When an Ir_Hf center in monoclinic hafnium dioxide [P2_1/c, no. 14] (spin state with total moment 3 μB for defect charge +2 and 2 μB for defect charge +1, metastable form of the defect at charge +1) is calculated with hybrid DFT (HSE06) (remark: the spin is unsure; such energies were too low in their lab check), the Eem^vert (e⁻ capture, initial q = +2) is 3.97 eV and the vertical electron photoionization energy of the defect in charge state +1 is 5.59 eV.